With PET-MAD-S 1.6 (machine-learned potential), we obtain for ScGaN2 in P3m1 (-4.5% uniaxial strain along [1-100]) a ΔE vs. the undeformed cell of 14.72 meV/atom and a stress along the uniaxial loading direction (positive for tension) of -7.916 GPa.